First-principles data

crystal, symmetry, case, functional, result
VPdAu, "Pmmn, orthorhombic", -, r2SCAN, modulus of rigidity (G) 59 GPa; Young's modulus E 158 GPa
Co2FeSbO6, "R3, rhombohedral", transition: Curie, "HSE06 fit to orders, Monte Carlo", Curie temperature from HSE06 energy mapping 171 K
CoZn2, "I4/mmm, tetragonal", -, r2SCAN, D_calc 6.97 g/cm³; ΔE vs. competing phases 388 meV atom⁻¹; E_coh 2.24 eV atom⁻¹; DOS(EF) 0.29 per eV per atom
Ti5VCrBi, "Pmm2, orthorhombic", -, r2SCAN, D_calc 6.57 g/cm³; E_coh 4.22 eV atom⁻¹; DOS(EF) 1.05 per eV per atom